First-principles data

SevenNet-l3i5 (machine-learned potential) gives GaAlP2 (P-4m2) a ΔE_f of -0.54 eV per atom.

PET-OMat-S (machine-learned potential) predicts that Ga₂B₂N₃P (P3m1, No. 156) has a ΔE_f of -0.37 eV per atom.

DFT (PBE) gives LiAsO2 (R-3m) a ΔE_f of -1.17 eV per atom.

r2SCAN meta-GGA gives AlGaIn₂Sb₄ (P4̄m2, No. 115) a ΔE_f of -0.23 eV per atom.

DFT (PBEsol) gives FeHf₆TeS (P6̄, No. 174) a ΔE_f of -0.62 eV per atom.

DFT-LDA gives an ultrathin sheet of BiSnSbSe₄ (remark: doubtful: it includes the strain energy of another functional's geometry) a ΔE_f of -0.28 eV per atom.

DFT (PBE) predicts that GaSb₂P₃ (I4̄m2, No. 119) has a ΔE_f of 0.17 eV per atom.

r2SCAN meta-GGA predicts that Ti2Ni2GaP (R3m) has a ΔE_f of -0.79 eV per atom.

PET-OMat-S (machine-learned potential) predicts that an ultrathin sheet of Zr₂Se₃S has a ΔE_f of -1.41 eV per atom.

DFT (PBE) predicts that BaScIr6Si4 (P6/mmm) (remark: doubtful: it includes the strain energy of another functional's geometry) has a ΔE_f of -0.63 eV per atom.

rSCAN predicts that BaSrTi2O6 (P4/mmm) (remark: doubtful: it includes the strain energy of another functional's geometry) has a ΔE_f of -3.46 eV per atom.

PBE+U gives Cr₂Ti₄Cs₂O₁₃ (C2/m, No. 12) a ΔE_f of -2.85 eV per atom.

DFT (PBE) predicts that AlGa₂PSb₂ (Imm2, No. 44) has a ΔE_f of -0.22 eV per atom.

r2SCAN meta-GGA gives Pd₂Ge (Pnma, No. 62) (remark: doubtful: it includes the strain energy of another functional's geometry) a ΔE_f of -0.51 eV per atom.

DFT (PBE) predicts that Pb4SnSeTe4 (Imm2) has a ΔE_f of -0.41 eV per atom.

DFT-LDA gives Y₆AlC₂Pb (P4/mmm, No. 123) a ΔE_f of -0.58 eV per atom.

DFT (PBE) predicts that In₃GaO₆ (Cm, No. 8) has a ΔE_f of -1.54 eV per atom.

SevenNet-l3i5+D3(BJ) (machine-learned potential) predicts that beta-Ge₃N₄ (starting from the P63 structure) has a ΔE_f of -0.19 eV per atom. Experiment gives Ge3N4 (phase not stated) a formation enthalpy of -15.1 kcal/mol (298 K).

PET-OMat-S (machine-learned potential) predicts that Cd₆Se₅Te (P3m1, No. 156) has a ΔE_f of -0.59 eV per atom.

r2SCAN meta-GGA predicts that Zn₇Pt₃ (Im3̄m, No. 229) has a ΔE_f of -0.30 eV per atom.

r2SCAN meta-GGA gives NbLaPb₂O₆ (Pmm2, No. 25) a ΔE_f of -2.44 eV per atom.

DFT (PBE) gives SnGe3Te4 (R-3m) a ΔE_f of -0.14 eV per atom.

DFT-LDA predicts that Ga₂NiMn (Fm3̄m, No. 225) has a ΔE_f of -0.21 eV per atom.

DFT (PBE) gives BaTaAu4Al4 (P4mm) a ΔE_f of -0.27 eV per atom.